DFT results

When the reaction Sr-O + HCl → Sr-Cl + H-O of one molecule with one Sr-O bond in glassy SrTiO3 (one representative 2.59 Å Sr–O bond, attacked Sr bonded to 7 O, leaving O bonded to 1 Ti and 3 Sr at 89°, 97° and 110° to the bond, product state) is calculated with r²SCAN+rVV10 (remark: a learned potential made the glass; other bonds change too; the molecule falls apart with no barrier), the QTAIM charge of the attacked Sr center is 1.61 e, the Bader charge on the leaving O atom is -1.32 e, the Bader effective charge of the Cl atom originating from the molecule is -0.76 e and the Bader effective charge of the H atom that undergoes transfer is 0.59 e.